We ran PBEsol + non-self-consistent spin-orbit coupling on rescaled r2SCAN geometries on a free-standing (111) nanofilm (thickness 1.08 nm) of cubic rhodium silicide (RhSi) in P2_13, No. 198 (16 atomic layers, unlike faces with the top one Rh-terminated and cut 0.81 Å above the next Si layer, 300 K, current along [10-1]) (remark: not checked against measurements) and found that its ballistic conductance divided by width (Gb/W) is 2.84 G₀/nm, its ballistic Landauer conductance per cross-sectional area G/A is 0.204 ×10¹⁵ S/m², its Sharvin conductance per unit area relative to the bulk value is 2.06 and its electrical conductivity normalized to the bulk value for the same constant relaxation time is 0.956.
When a free-standing (111) nanofilm (thickness 1.24 nm) of cubic nickel silicide (NiSi2) in Fm-3m, No. 225 (12 atomic layers, both faces Si-terminated and cut 0.78 Å above the next Ni layer, with 8 F atoms/nm² adsorbed in an ordered layer on the top face, 300 K, current along [1-21]) is calculated with PBEsol on rescaled r2SCAN geometries (remark: not checked against measurements), the ballistic conductance per unit width at E − EF = -0.2 eV is 8.13 G₀/nm, the ballistic conductance per unit width at E − EF = -0.1 eV is 7.91 G₀/nm, the ballistic conductance per unit width at E − EF = +0.1 eV is 8.01 G₀/nm and the ballistic conductance per unit width at E − EF = +0.2 eV is 8.62 G₀/nm.
When a free-standing 1.95 nm thick (001) film of WSi2 in I4/mmm (15 atomic layers, both faces Si-terminated and cut 1.29 Å above the next W layer, 300 K, current along [010]) is calculated with PBEsol + non-self-consistent spin-orbit coupling on rescaled r2SCAN geometries (remark: not checked against measurements), the ballistic conductance divided by width (Gb/W) is 6.03 G₀/nm, the ballistic Landauer conductance per cross-sectional area G/A is 0.240 ×10¹⁵ S/m², the Sharvin conductance per unit area relative to the bulk value is 1.83 and the electrical conductivity normalized to the bulk value for the same constant relaxation time is 1.25.
We ran r2SCAN on a free-standing (111) nanofilm (thickness 0.43 nm) of cubic Ru-Al compound RuAl in Pm-3m, No. 221 (5 atomic layers, both faces Al-terminated, 300 K, current along [10-1]) (remark: not checked against measurements; magnetic here, unlike the bulk, perhaps spuriously; functionals differ widely on its moments) and found that its ballistic conductance divided by width (Gb/W) is 5.47 G₀/nm, its ballistic Landauer conductance per cross-sectional area G/A is 0.984 ×10¹⁵ S/m², its Sharvin conductance per unit area relative to the bulk value is 0.723, its electrical conductivity normalized to the bulk value for the same constant relaxation time is 0.462 and its majority-spin fraction of the ballistic conductance is 54 %.
When a free-standing (10-10) nanofilm (thickness 0.84 nm) of hexagonal molybdenum phosphide (MoP) in P-6m2, No. 187 (6 atomic layers, unlike faces with the top one P-terminated, with 9.7 N atoms/nm² adsorbed in an ordered layer on the top face, 300 K, current along [1-210]) is calculated with PBEsol + non-self-consistent spin-orbit coupling on rescaled r2SCAN geometries (remark: not checked against measurements), the ballistic conductance per unit width at E − EF = -0.2 eV is 6.74 G₀/nm, the ballistic conductance per unit width at E − EF = -0.1 eV is 5.64 G₀/nm, the ballistic conductance per unit width at E − EF = +0.1 eV is 5.73 G₀/nm and the ballistic conductance per unit width at E − EF = +0.2 eV is 5.69 G₀/nm.
When a free-standing (100) nanofilm (thickness 0.73 nm) of cubic Pt-Al compound PtAl in P2_13, No. 198 (6 atomic layers, both faces Al/Pt-terminated and cut 0.92 Å above the next Al/Pt layer, 300 K, current along the more conductive in-plane <100> axis) is calculated with PBEsol + non-self-consistent spin-orbit coupling on rescaled r2SCAN geometries (remark: not checked against measurements), the ballistic conductance per unit width at E − EF = -0.2 eV is 4.56 G₀/nm, the ballistic conductance per unit width at E − EF = -0.1 eV is 4.60 G₀/nm, the ballistic conductance per unit width at E − EF = +0.1 eV is 3.95 G₀/nm and the ballistic conductance per unit width at E − EF = +0.2 eV is 3.61 G₀/nm.
When a free-standing (111) nanofilm (thickness 1.15 nm) of cubic Al in Fm-3m, No. 225 (5 atomic layers, with 7.3 Cl atoms/nm² adsorbed in an ordered layer on the top face, 300 K, current along [1-21]) is calculated with PBEsol on rescaled r2SCAN geometries (remark: not checked against measurements; the adsorbed atoms are so close that they probably repel and overlap), the ballistic conductance per unit width at E − EF = -0.2 eV is 13.4 G₀/nm, the ballistic conductance per unit width at E − EF = -0.1 eV is 13.0 G₀/nm, the ballistic conductance per unit width at E − EF = +0.1 eV is 14.9 G₀/nm and the ballistic conductance per unit width at E − EF = +0.2 eV is 14.6 G₀/nm.
When a free-standing (100) nanofilm (thickness 1.29 nm) of cubic Ni-Al compound NiAl in Pm-3m, No. 221 (9 atomic layers, both faces Al-terminated, 300 K, current along [010]) is calculated with RPBE on rescaled r2SCAN geometries (remark: not checked against measurements), the ballistic conductance per unit width at E − EF = -0.2 eV is 17.2 G₀/nm, the ballistic conductance per unit width at E − EF = -0.1 eV is 16.0 G₀/nm, the ballistic conductance per unit width at E − EF = +0.1 eV is 16.7 G₀/nm and the ballistic conductance per unit width at E − EF = +0.2 eV is 17.2 G₀/nm.